Calculated properties

[r2SCAN meta-GGA] LiBiF6 [R-3] (remark: doubtful: it includes the strain energy of another functional's geometry): E_f = -2.35 eV/atom
[DFT (PBEsol)] PbCaHf2O6 [Pmm2]: E_f = -3.02 eV/atom
[SevenNet-0 (machine-learned potential)] TlGaSTe [Fmmm]: E_f = -0.03 eV/atom
[PW91] ordered In0.5Ga0.5Sb [P3m1]: E_f = -0.13 eV/atom
[revPBE] ZrMoTe4 [P2/m] (remark: doubtful: it includes the strain energy of another functional's geometry): E_f = -0.41 eV/atom
[DFT-LDA] Al3Sb2As [I-4m2]: E_f = -0.23 eV/atom
[DFT (PBE)] Cs2GeF6 [Fm-3m]: E_f = -2.77 eV/atom
[r2SCAN meta-GGA] Ti2Nb3N5 [R-3m]: E_f = -1.46 eV/atom
[DFT (PBEsol)] PbHfO3 [Amm2] (remark: doubtful: it includes the strain energy of another functional's geometry): E_f = -2.69 eV/atom
[r2SCAN meta-GGA] Mn6PtNiN2 [P4/mmm]: E_f = 0.11 eV/atom
[DFT-LDA] ReNBr [P-6m2]: E_f = 0.23 eV/atom
[PET-OMat-S (machine-learned potential)] ordered Ge0.875Si0.125 [P3m1]: E_f = 0.01 eV/atom